{"formula": "strained Ge(111) (+2.5%) functionalized with ⅔ monolayer of As and ⅓ monolayer of P", "xc": "Our DFT code (LDA)", "remark": "counted from the hydrogen-terminated face", "change in surface stress [N/m]": 2.43}
{"formula": "fluorite-type BiO2 (210)", "xc": "GGA-PBE", "WF [eV]": 5.63}
{"formula": "GaSb grown in a hydrogen ambient (10^−3 bar, 400 °C, anion share 0.85) with Zn at a doping level of 10^20.03 cm⁻³ and given a post-growth anneal at 400 °C", "xc": "HSE (33% exact exchange) with PBEsol spin-orbit shift", "thermal ionisation energy of the acceptor [eV]": 0.0106}
{"formula": "BiNi2Sb", "sg": "P-6m2", "xc": "r²SCAN", "enthalpy of formation [eV/atom]": -0.11}
{"formula": "Ni3Pt (L12) at Pt richness 1", "xc": "VASP (PBEsol)", "mean work function ⟨φ⟩ [eV]": 5.34, "facet-to-facet variation in work function [meV]": 120, "average surface stress f [N/m]": 2.63}
{"formula": "Al2MgTe4", "sg": "R-3m", "xc": "vdW-DF3-opt2", "magnetization M [Bohr magnetons per atom]": 0.00}
{"formula": "RbBr2F", "sg": "P63/mmc", "xc": "r²SCAN", "electronic contribution to the dielectric constant from r2SCAN": 2.94}
{"formula": "TlO4N", "sg": "Pcca", "xc": "r2SCAN+rVV10", "calculated energy gap [eV]": 0.52}
{"formula": "−1% strained Cu/Pd/Pt(111)", "xc": "VASP (RPBE)", "d-band center [eV]": -1.69, "E_exch with layer 2 (minimum) [eV]": -0.57, "offset of OH above the linear scaling relation [eV]": -0.41, "oxygen reduction overvoltage [V]": 1.63}
{"formula": "AlLaN2", "sg": "P3121", "xc": "r2SCAN+rVV10", "density ρ [g cm⁻³]": 5.54, "cohesive energy (E_coh) [eV/atom]": 6.04}
{"formula": "Al3Ru2La2", "sg": "I213", "xc": "r²SCAN", "atomic volume [Å³ per atom]": 21.7}
{"formula": "ZnMg2F6", "sg": "P42/mnm", "xc": "r²SCAN", "atomic volume [Å³ per atom]": 11.1}
{"formula": "NbZrN2 (10-14)", "sg": "R-3m", "xc": "GGA-PBE", "γ_surf [J m⁻²]": 1.21}
{"formula": "Sn2Pt5Rh (101)", "sg": "I4mm", "xc": "r²SCAN", "γ_surf [J m⁻²]": 1.68}
{"formula": "Cd2PbF6", "sg": "P-31m", "xc": "r2SCAN+rVV10", "atomic volume [Å³ per atom]": 16.4}
{"formula": "ThCr2Si2-type Co2ScSi2", "xc": "r²SCAN", "magnetization M [Bohr magnetons per atom]": 0.00}
{"formula": "Ga4Rh2ThEr", "sg": "Amm2", "xc": "r²SCAN", "density ρ [g cm⁻³]": 9.95, "formation energy with respect to competing phases [meV/atom]": 45, "DOS at the Fermi level [per eV per atom]": 0.53}
{"formula": "HfTlSe2", "sg": "P3m1", "xc": "r2SCAN+rVV10", "magnetization M [Bohr magnetons per atom]": 0.00}
{"formula": "Al4Cs6O9", "sg": "R-3m", "xc": "GGA-PBE", "magnetization M [Bohr magnetons per atom]": 0.00}
{"formula": "Hf2CaGe2H", "sg": "P-4m2", "xc": "GGA-PBE", "density ρ [g cm⁻³]": 7.37, "formation energy with respect to competing phases [meV/atom]": 277, "cohesive energy (E_coh) [eV/atom]": 4.46, "DOS at the Fermi level [per eV per atom]": 0.59}
{"formula": "BaPtIn", "sg": "P4/nmm", "case": "(001) surface", "xc": "RPBE", "RPBE adsorption energy of N [eV]": 0.68}
{"formula": "Ti Σ7(21-30) with Ca and Cl", "xc": "GGA-PBE", "specific grain-boundary energy [J m⁻²]": -0.382, "segregation energy E_seg [eV per solute]": -1.15, "segregation energy E_seg of the most weakly bound solute atom [eV]": -1.03}
{"formula": "ZnCuAs", "sg": "F-43m", "xc": "GGA-PBE", "enthalpy of formation [eV/atom]": -0.04}
{"formula": "ZrNiCuSi2", "sg": "P4/nmm", "xc": "r²SCAN", "magnetization M [Bohr magnetons per atom]": 0.00}